## W(110) with a (2×1) array of threefold-coordinated O adatoms at a coverage of 0.5 ML, reaction [C2H6N]* + HfCl4 → Cl* + [C2H6N]HfCl3* at a full inhibitor layer of (dimethylamino)trimethylsilane (bound by SiMe3(NMe2) → SiC3H9* + C2H6N*; 1.2 per nm²), slab cell with a surface area of 1.70 nm²
r2SCAN+rVV10 results
remark: an unconfirmed saddle; other bonds change too
Bader charge of the reacting W atom at the transition state: 0.58 e
Bader charge of the reacting N atom at the transition state: -1.15 e
Bader charge of the reacting Hf atom at the transition state: 2.49 e
Bader charge of the reacting Cl atom at the transition state: -0.64 e